Calculations on gaseous CH3N(CH3)CHCHN(CH3)CH3 (at 10 Pa with 100 Pa N2 as the bath gas) with unimolecular rate theory on CCSD(T)//PBE0-D3(BJ) (remark: the same calculation in ωB97M-V missed its lab check on main-group rates; faster routes may be missing) yield a common logarithm of the upper bound to the total one-step unimolecular thermal decomposition rate in s⁻¹ at 100 °C of -14.4, a common logarithm of the upper bound to the total one-step unimolecular thermal decomposition rate in s⁻¹ at 200 °C of -7.1, a common logarithm of the upper bound to the total one-step unimolecular thermal decomposition rate in s⁻¹ at 300 °C of -2.4, a common logarithm of the upper bound to the total one-step unimolecular thermal decomposition rate in s⁻¹ at 400 °C of 0.9 and a temperature where the upper bound to the summed rate of one-step unimolecular decomposition pathways equals 0.01 s⁻¹ of 310 °C.

With RPBE-D3//r2SCAN+rVV10, we obtain for CO on the hydroxylated (-111) facet of monoclinic-phase ZrO2 bearing 4.5 bridging OH nm⁻² (associative (non-dissociative) adsorption at 0.75 nm⁻²) (remark: not checked against measurements) an adsorption energy (negative if bound) of -0.34 eV.